DFT results

At the r2SCAN+rVV10 level, a shorted capacitor of polar (Pca21) Hf0.5Zr0.5O2 (001) on Ti-ended TiN(111) and under Mo(110) (8 cation planes thick, ordered alloy, rock-salt TiN and bcc Mo strained to fit the film, abrupt single-domain model, polarization counted from cubic fluorite) (remark: not checked against measurements) shows a difference between the polarities in the two interfaces' mean electron barrier (polarized up minus down) of 0.39 eV, an energy difference between the polarities (polarized up minus down) of -0.62 J/m² and a voltage on the top electrode that makes both polarities equally stable (to first order) of 0.61 V. According to PBEsol on r2SCAN+rVV10 geometries, a wurtzite-phase Al0.67Sc0.33N (0001) layer between two grounded Ti-terminated TiN (111) contacts (8 cation planes thick, ordered alloy with zigzag chains of the rarer cation, rock-salt TiN strained to fit the film, single domain, with Mg in place of all the outermost cations at its top interface) (remark: not checked against measurements; the electrode is strained by up to 5.6%; an interface reacted) has a difference between the polarities in the two interfaces' mean electron barrier (polarized up minus down) of -0.75 eV and an energy difference between the polarities (polarized up minus down) of 0.11 J/m².